Q: What does transition-state theory on rev-vdW-DF2//r2SCAN+rVV10 give for the reaction [C6H5N]H* + ZrCp(NMe2)3 → [C6H5N]Zr(C5H5)(NMe2)2* + HNMe2 (ZrCp(NMe2)3 = (cyclopentadienyl)tris(dimethylamido)zirconium) at a full inhibitor layer of aniline (bound by aniline + OH* → C6H6N* + H2O; 4.2 per nm²) on amorphous HfO2 with 6.7 OH/nm² (in-plane cell area 1.19 nm², pressure of the gas 10 Pa) (remark: not checked against measurements; from a constrained structure, not a true saddle; one patch of a glass that a learned potential made; the final products' energy is unknown; with estimated vibrations)?
A: The log10 of the net rate per site in s⁻¹, ignoring competing reactions (150 °C) is -41.9, the log10 of the net rate per site in s⁻¹, ignoring competing reactions (250 °C) is -35.0 and the log10 of the net rate per site in s⁻¹, ignoring competing reactions (350 °C) is -30.2.

Task: estimate the transition-state theory on rev-vdW-DF2//r2SCAN+rVV10 result for the reaction ZrCp(NMe2)3 → C11H22N3Zr* + H* (by C-H scission; ZrCp(NMe2)3 = (cyclopentadienyl)tris(dimethylamido)zirconium) at a full inhibitor layer of (dimethylamino)trimethylsilane (bound by SiMe3(NMe2) → SiC5H14N* + ½ H2; 2.0 per nm²), less one molecule per cell, on bare W(110) (1.48 nm² cell, gas at 10 Pa) (remark: not checked against measurements; an unconfirmed saddle; assumes that the H is carried off; with estimated vibrations).
Answer: log10 of the net rate per site in s⁻¹, ignoring competing reactions (150 °C) 4.2, log10 of the net rate per site in s⁻¹, ignoring competing reactions (250 °C) 4.1 and log10 of the net rate per site in s⁻¹, ignoring competing reactions (350 °C) 4.0

Q: What does transition-state theory on optB88-vdW//r2SCAN+rVV10 give for the reaction [C8H17S]* + MoO2Cl2 → Cl* + [C8H17S]MoO2Cl* at a full inhibitor layer of 1-octanethiol (bound by OctSH → C8H17S* + ½ H2; 5.6 per nm²), less one molecule per cell, on pristine TiN(100) (in-plane cell area 1.78 nm², pressure of the gas 10 Pa) (remark: not checked against measurements; from a constrained structure, not a true saddle; in the adsorbed product the ligand only bridges to the surface; other bonds change too; the reference layer relaxed to a lower form; the top may be a constrained point on the way into the layer; the top of the way in, as none of the reaction's own was located; with estimated vibrations)?
A: The log10 of the net rate per site in s⁻¹, ignoring competing reactions (250 °C) is -1.4, the log10 of the net rate per site in s⁻¹, ignoring competing reactions (400 °C) is -1.2 and the log10 of the net rate per site in s⁻¹, ignoring competing reactions (550 °C) is -1.3.

Q: What does transition-state theory on r2SCAN+rVV10 give for the reaction C4H7O2* → C4H7O* + O* at a full inhibitor layer of butanoic acid (bound by nPrCOOH → C4H7O2* + ½ H2; 6.3 per nm²) on bare Ru(0001) (1.57 nm² cell) (remark: this method missed its lab check on layers' densities and losses; faster ways of decomposing weren't searched; the product can fall back, so it assumes a further step that takes 1 s; the products may lie far above their lowest places; with estimated vibrations)?
A: The log10 of the net rate per site in s⁻¹, ignoring competing reactions (150 °C) is -12.5, the log10 of the net rate per site in s⁻¹, ignoring competing reactions (250 °C) is -10.2, the log10 of the net rate per site in s⁻¹, ignoring competing reactions (350 °C) is -8.6 and the log10 of the net rate per site in s⁻¹, ignoring competing reactions (450 °C) is -7.4.

Task: estimate the transition-state theory on r2SCAN+rVV10 result for the reaction Ru(tmm)(CO)3 → Ru(tmm)(CO)2* + CO* (Ru(tmm)(CO)3 = tricarbonyl(trimethylenemethane)ruthenium) at a full inhibitor layer of (dimethylamino)dimethyl(octyl)silane (bound by SiMe2(nOct)(NMe2) → SiC12H28N* + ½ H2; 1.3 per nm²) on clean Cu(111) surface (in-plane cell area 1.48 nm², pressure of the gas 10 Pa) (remark: not checked against measurements; from a constrained structure, not a true saddle; the inhibitors move aside, over an unknown barrier; the product can fall back, so it assumes a further step that takes 1 s; the top may be a constrained point on the way into the layer; with estimated vibrations).
Answer: log10 of the net rate per site in s⁻¹, ignoring competing reactions (150 °C) -7.0, log10 of the net rate per site in s⁻¹, ignoring competing reactions (250 °C) -6.1 and log10 of the net rate per site in s⁻¹, ignoring competing reactions (350 °C) -6.7

Q: What does transition-state theory on ωB97M-V//r2SCAN+rVV10 give for the reaction O-H* + MoO2Cl2 → O-MoO2Cl* + HCl at a full inhibitor layer of octylphosphonic acid (bound by OctPO3H2 + OH* → PC8H18O3* + H2O; 4.1 per nm²), less one molecule per cell, on amorphous SiO2 with 4.1 OH/nm² (in-plane cell area 1.45 nm², pressure of the gas 10 Pa) (remark: not checked against measurements; from a constrained structure, not a true saddle; one patch of a glass that a learned potential made; the reference layer relaxed to a lower form; the separated products may be too high; the slab has a lower form; the top may be a constrained point on the way into the layer; with estimated vibrations)?
A: The log10 of the net rate per site in s⁻¹, ignoring competing reactions (250 °C) is 1.0, the log10 of the net rate per site in s⁻¹, ignoring competing reactions (400 °C) is 0.7 and the log10 of the net rate per site in s⁻¹, ignoring competing reactions (550 °C) is 0.5.